BiFeB2O6 (R-3) was studied in r2SCAN-L (remark: not the ground state), where its net magnetic moment μ equals 0.50 Bohr magnetons per atom.
MgMnPt2 (Pmmm) was studied in rSCAN, where its net magnetic moment μ equals 0.00 Bohr magnetons per atom.